Simulation summary

MS-PBEl gives TaPt [P4/nmm, #129] a volume of 16.4 Å³/atom.